{"formula": "CaMgMo2N6", "sg": "P1", "case": "+2% biaxial strain in (010), no Poisson relaxation", "xc": "GGA-PBEsol", "remark": "doubtful: it relaxed to a cell whose proportions differ from the given one's by over 8%", "hole mass (harmonic mean over directions) [m_e]": 1.028, "energy relative to the unstrained cell [meV/atom]": 7.433, "mean in-plane stress, positive in tension [GPa]": 4.443}
{"formula": "La4HfZrO10", "sg": "Amm2", "xc": "rSCAN", "remark": "doubtful", "hole mass (harmonic mean over directions) [m_e]": 1.854}
{"formula": "CaBiO3", "sg": "R-3", "xc": "HLE17", "hole mass (harmonic mean over directions) [m_e]": 1.642, "median energy of the optical transitions [eV]": 4.543}
{"formula": "Rb2ZnPo2", "sg": "Ibam", "xc": "r²SCAN", "hole mass (harmonic mean over directions) [m_e]": 0.742}
{"formula": "Ag2CdSiS2Se2", "sg": "C2", "case": "under uniaxial strain of -1.6% in the [010] direction", "xc": "GGA-PBEsol", "hole mass (harmonic mean over directions) [m_e]": 0.968, "energy relative to the unstrained cell [meV/atom]": 0.559, "uniaxial stress, positive in tension [GPa]": -0.452}
{"formula": "Hf3TeS5", "sg": "P31m", "xc": "r²SCAN+D3(BJ)", "hole mass (harmonic mean over directions) [m_e]": 0.459}
{"formula": "BaAlBO3F2", "sg": "P6_3/m", "xc": "HSE", "remark": "doubtful", "hole mass (harmonic mean over directions) [m_e]": 4.621}
{"formula": "Cu2ScInO4", "sg": "R-3m", "xc": "GGA-PBEsol", "remark": "doubtful", "hole mass (harmonic mean over directions) [m_e]": 8.421}